With MACE-MPA-0 (machine-learned potential), we obtain for Bi3SbS8 in Cm (remark: doubtful: it includes the strain energy of another functional's geometry) an energy of mixing from BiS2 and SbS2 in the C2/m structure of 3.786 meV/atom.
Calculations on Y$_2$NiZn(110) surface in P4/mmm, no. 123 (d$_{slab}$ = 9.7 Å) with HISS yield a work function of 3.26 eV.
With optB88-vdW, we obtain for the point defect Si$_{\mathrm{B}}$ (site 2 of 2) in LiZnBO$_3$ in P$\bar{1}$, no. 2 (1 of 8 replaced) (remark: doubtful: it includes the strain energy of another functional's geometry) a substitution energy of 2.14 eV.
With GGA-PBEsol, we obtain for Rh$_4$PtAl$_5$ in P4/mmm, no. 123 a density of states within about 0.4 eV of the Fermi level of 0.318 states/eV per atom.
Calculations on CuAg$_3$Cd$_2$Sn$_2$Se$_8$ in C2, no. 5 with PET-OMat-S (machine-learned potential) yield a volume of 27.9 Å³/atom.
With GGA-PBEsol, we obtain for Sn$_4$S$_5$ in I4/m, no. 87 a lowest optical phonon at the zone centre (negative if imaginary) of 67.65 cm⁻¹.
Calculations on Ti$_3$In(110) surface in Fm$\bar{3}$m, no. 225 (d$_{slab}$ = 4.6 Å) with r²SCAN (remark: doubtful: the cells may differ in a second way, such as a distortion that only some of them made, so their differences needn't come from the stated change) yield a work function of 4.19 eV.
With optPBE-vdW, we obtain for the (10-10) surface of ZrAgAl in P-62m (11.7 Å film) a density of states within about 0.2 eV of the Fermi level of 0.823 states/eV per atom.
Calculations on the point defect V$_{\mathrm{Ge}}^{0}$ (next to 3 Te) in Ge$_2$Bi$_2$STe$_4$ in R3m, no. 160 (36 atoms/cell) with LDA yield a largest spin moment on one atom of 0.001 μB.
With LDA, we obtain for Cs$_2$CuAgO$_2$ in Fmmm, no. 69 an energy of mixing from CsAgO and CsCuO in the I4/mmm structure of -7.882 meV/atom.
Calculations on the point defect V$_{\mathrm{Au}}^{0}$ (next to 6 Ag and 6 Au) in Au$_5$Ag$_6$Ga in C2/m, no. 12 (36 atoms/cell) with r²SCAN+D3(BJ) yield a density of states within about 0.4 eV of the Fermi level of 0.278 states/eV per atom.
Calculations on Co$_5$Cu$_2$ in C2/m, no. 12 with EAM (force field) yield a bulk modulus of 158 GPa.